Simulation summary

* a-Al2O3 with a surface OH coverage of 7.2 per nm², reaction C7H5O2* + H* → PhCOOH at a full inhibitor layer of benzoic acid (bound by PhCOOH + OH* → C7H5O2* + H2O; 4.5 per nm²), 1.11 nm² surface unit cell: optB88-vdW//r²SCAN+rVV10 (remark: r2SCAN+rVV10 missed its lab check on layers' densities and losses; one patch of a glass that a learned potential made; the saddle may be that of another motion; the slab has a lower form) Ea 1.20 eV
* a-SiO2 with a surface OH coverage of 4.1 per nm², reaction O-H* + Ru(EtCp)2 → O-Ru(EtCp)* + EtCpH (Ru(EtCp)2 = bis(ethylcyclopentadienyl)ruthenium) at a full inhibitor layer of pivalic acid (bound by tBuCOOH + OH* → C5H9O2* + H2O; 2.8 per nm²), less one molecule per cell,, supercell area 1.45 nm², p_gas = 10 Pa: transition-state theory on rev-vdW-DF2//r²SCAN+rVV10 (remark: not checked against measurements; one patch of a glass that a learned potential made; the separated products may be too high; the slab has a lower form; with estimated vibrations) base-10 logarithm of the product desorption rate constant in s⁻¹ at 250 °C 9.1
* Si0.5Ge0.5(100)-(2×1) slab with one H adsorbed on each atom of the surface dimers, reaction Si-H* + MoO2Cl2 → Si-(MoO2Cl2·H)*, 1.22 nm² surface unit cell: HSE06-D3(BJ)//r²SCAN+rVV10 (remark: not checked against measurements; one random arrangement of the alloy) ΔEr for forming the adsorbed products from the non-interacting reactants -0.85 eV
* TiN (100), bare, reaction C2F3O2* → CF3* + CO2 at a full inhibitor layer of CF3COOH (bound by CF3COOH → C2O2F3* + ½ H2; 5.6 per nm²), 1.78 nm² surface unit cell: rev-vdW-DF2//r²SCAN+rVV10 (remark: r2SCAN+rVV10 missed its lab check on layers' densities and losses; a higher saddle may lie on the way) Ea 2.97 eV
* pristine W(110), tetrakis(dimethylamido)hafnium adsorbed on a full inhibitor layer of butylsilane (bound by SiH3(nBu) → SiC4H11* + ½ H2; 4.7 per nm²), less one molecule per cell,, 1.48 nm² surface unit cell: rev-vdW-DF2//r²SCAN+rVV10 (remark: not checked against measurements; the reference layer relaxed to a lower form) adsorption energy of the intact molecule, negative when bound -0.73 eV
* Si(100)-2×1:H, with a single H on every dimer atom, reaction Si-H* + Hf(MeCp)2Me(OMe) → Si-OMe* + HfH(MeCp)2Me (Hf(MeCp)2Me(OMe) = methoxo(methyl)bis(methylcyclopentadienyl)hafnium), 1.18 nm² surface unit cell: r²SCAN+rVV10 (remark: this method missed its lab check on barriers; a higher saddle may lie on the way; an unconfirmed saddle) activation energy Ea referenced to the adsorbed state 1.51 eV, ΔETS (vs. separated reactants) 0.84 eV
* pristine Cu(111), reaction HfCp(NMe2)3 → Hf(C5H5)(NMe2)2* + NMe2* (HfCp(NMe2)3 = (cyclopentadienyl)tris(dimethylamido)hafnium) at a full inhibitor layer of butanoic acid (bound by nPrCOOH → C4H7O2* + ½ H2; 6.1 per nm²), less one molecule per cell,, supercell area 1.48 nm², p_gas = 10 Pa: transition-state theory on optB88-vdW//r²SCAN+rVV10 (remark: not checked against measurements; a higher saddle may lie on the way; a surface atom is drawn up, over an unknown barrier; an unconfirmed saddle; the product can fall back, so it assumes a further step that takes 1 s; with estimated vibrations) log10 of the net rate per site in s⁻¹ at 150 °C, ignoring competing reactions -42.2, log10 of the net rate per site in s⁻¹ at 250 °C, ignoring competing reactions -37.5, log10 of the net rate per site in s⁻¹ at 350 °C, ignoring competing reactions -34.2
* hydroxylated monoclinic ZrO2(-111), with 4.5 bridging OH per nm², carrying the product of Ru(chd)(CO)3 → Ru(chd)(CO)2* + CO, reaction Ru(chd)(CO)2* + H2 → Ru(chd)(CO)2(H2) (which leaves the surface), supercell area 1.33 nm², p_gas = 10 Pa: transition-state theory on rev-vdW-DF2//r²SCAN+rVV10 (remark: not checked against measurements) log10 of the net rate per site in s⁻¹ at 150 °C, ignoring competing reactions -4.1, log10 of the net rate per site in s⁻¹ at 250 °C, ignoring competing reactions -2.5, log10 of the net rate per site in s⁻¹ at 350 °C, ignoring competing reactions -1.4, log10 of the net rate per site in s⁻¹ at 450 °C, ignoring competing reactions -0.6
* amorphous RuO2 film on Ru(0001) bearing 3.8 OH/nm² (model of the native oxide on Ru), reaction O-H* + Ru(EtCp)2 → O-Ru(EtCp)* + EtCpH (Ru(EtCp)2 = bis(ethylcyclopentadienyl)ruthenium) at a full inhibitor layer of bis(dimethylamino)dimethylsilane (bound by SiMe2(NMe2)2 + H* → SiC4H12N* + C2H7N; 1.9 per nm²), less one molecule per cell,, supercell area 1.57 nm², p_gas = 10 Pa: transition-state theory on r²SCAN+rVV10 (remark: not checked against measurements; one patch of a glass that a learned potential made; with estimated vibrations) log10 of the backward rate constant (s⁻¹) at 250 °C 10.3, log10 of the probability of reaction per gas-surface collision at 250 °C -11.6
* pristine Ru(0001), tricarbonyl(trimethylenemethane)ruthenium adsorbed on a full inhibitor layer of benzenethiol (bound by PhSH → C6H5S* + ½ H2; 1.9 per nm²), less one molecule per cell,, supercell area 1.57 nm², p_gas = 10 Pa: transition-state theory on r²SCAN+rVV10 (remark: not checked against measurements; with estimated vibrations) common logarithm of the fraction of sites occupied by the intact molecule at equilibrium at 250 °C, disregarding reactions 0.0
* OH-covered m-HfO2(-111) (terminal hydroxyls: 2.3 nm⁻², bridging hydroxyls: 2.3 nm⁻²), reaction O-H* + MoO2Cl2 → O-MoO2Cl* + HCl at a full inhibitor layer of butanethiol (bound by BuSH + OH* → C4H9S* + H2O; 3.8 per nm²), supercell area 1.31 nm², p_gas = 10 Pa: transition-state theory on HSE06-D3(BJ)//r²SCAN+rVV10 (remark: not checked against measurements; from a constrained structure, not a true saddle; the inhibitors move aside, over an unknown barrier; the products lie above the transition state; with estimated vibrations) log10 of the surface reaction rate constant relative to the adsorbed state, k in s⁻¹, T = 400 °C 2.2
* Ge(100)-2×1:H, with a single H on every dimer atom, bis(ethylcyclopentadienyl)ruthenium adsorbed, 1.28 nm² surface unit cell: transition-state theory on r²SCAN+rVV10 (remark: not checked against measurements) Arrhenius parameter Ea of molecular desorption at 250 °C 0.56 eV, log10(A_des / s⁻¹) for molecular desorption at 250 °C 17.3, log10 of the rate coefficient for molecular desorption in s⁻¹ at 150 °C 10.6, log10 of the rate coefficient for molecular desorption in s⁻¹ at 250 °C 11.9, log10 of the rate coefficient for molecular desorption in s⁻¹ at 350 °C 12.8
* pristine Co(0001), reaction Ru(EtCp)(NC4H4) → C11H12NRu* + H* (by C-H scission; Ru(EtCp)(NC4H4) = (ethylcyclopentadienyl)(pyrrolyl)ruthenium), supercell area 0.84 nm², p_gas = 10 Pa: transition-state theory on optB88-vdW//r²SCAN+rVV10 (remark: r2SCAN+rVV10 missed its lab check on sticking probabilities; a higher saddle may lie on the way; crowded by its periodic images) log10 of the backward rate constant (s⁻¹) at 250 °C 8.8
* Cu2O(100) with 5.6 bridging OH per nm² (a model of copper's native oxide), carrying the product of O-H* + Mo(NMe2)4 → O-Mo(NMe2)3* + HNMe2, reaction Mo(NMe2)3* + H2 → MoH(NMe2)2* + HNMe2, 1.43 nm² surface unit cell: r²SCAN+rVV10 (remark: not checked against measurements; a structure isn't fully relaxed) net reaction energy with reactants and products at infinite separation 0.87 eV, byproduct desorption energy, E_des 0.97 eV
* bare NiSi(010) surface, indexed in Pnma with b as the shortest axis, reaction HfCp(NMe2)3 → Hf(NMe2)3* + C5H5* (with further changes of bonds; HfCp(NMe2)3 = (cyclopentadienyl)tris(dimethylamido)hafnium), 1.13 nm² surface unit cell: rev-vdW-DF2//r²SCAN+rVV10 (remark: not checked against measurements; other bonds change too; the slab has a lower form) ΔEr for forming the adsorbed products from the non-interacting reactants -1.91 eV
* hydroxylated hexagonal La2O3(0001), with 10.0 OH per nm², reaction Ru(dmbd)(CO)3 → Ru(dmbd)(CO)2* + CO (Ru(dmbd)(CO)3 = tricarbonyl(2,3-dimethylbutadiene)ruthenium), 1.20 nm² cell, gas at 10 Pa: transition-state theory on r²SCAN+rVV10 (remark: not checked against measurements; the slab has a lower form; the surface has many forms, and lower ones may exist) Ea,des of the gaseous product at 250 °C (Arrhenius) 0.17 eV, log10 of the pre-exponential of the product desorption step in s⁻¹ at 250 °C 13.9, base-10 logarithm of the product desorption rate constant in s⁻¹ at 250 °C 12.2